| Crystal | Space group | Case | Functional | Remark | ⁹¹Zr isotropic hyperfine coupling constant [MHz] |
|---|---|---|---|---|---|
| HfZrO$_4$ | No. 7 | Al-Al pair (AlHf–AlHf), polar orthorhombic phase, Hf and Zr in alternate (001) planes, charge -1, spin 1/2, about C1 symmetry, nucleus: Zr with 7 O at 2.03 to 2.33 Å, 2.22 Å from the atom with the most spin | r2SCAN on HSE06 geometries | this charge is never the stable one; the isotropic part is numerically unsure by about 3 MHz; the isotropic part lacks core polarization; in a test radical the isotropic part was over 25% off the all-electron value | 5.05 |